First-principles data

compound  symmetry  system  theory  result
Fe2Pt5Zn  I4/mmm, tetragonal  -  MACE-MPA-0 (machine-learned potential)  elastic stiffness c44 97.32 GPa; Voigt-Reuss-Hill Poisson ratio ν_VRH 0.342; polycrystalline longitudinal sound velocity 4.338 km/s; transverse wave speed cT in a polycrystalline solid 2.126 km/s; Debye temperature from elastic constants 290.5 K
Ti4InO3  P63/mmc  on the lattice of Ti4InN3  MACE-MPA-0 (machine-learned potential)  elastic stiffness c44 72.72 GPa; Voigt-Reuss-Hill Poisson ratio ν_VRH 0.330; polycrystalline longitudinal sound velocity 6.149 km/s; transverse wave speed cT in a polycrystalline solid 3.097 km/s; Debye temperature from elastic constants 451.4 K
Ni7Ag  Fm-3m  -  GGA-PBEsol  elastic stiffness c44 129.5 GPa; largest atomic spin magnetic moment 0.641 Bohr magnetons; Voigt-Reuss-Hill Poisson ratio ν_VRH 0.314; polycrystalline longitudinal sound velocity 5.825 km/s; transverse wave speed cT in a polycrystalline solid 3.035 km/s; Debye temperature from elastic constants 452.2 K
ScBiTe  P4/nmm  -  GGA-PBEsol  elastic stiffness c44 21.05 GPa; Voigt-Reuss-Hill Poisson ratio ν_VRH 0.303; polycrystalline longitudinal sound velocity 3.615 km/s; transverse wave speed cT in a polycrystalline solid 1.922 km/s; Debye temperature from elastic constants 214.8 K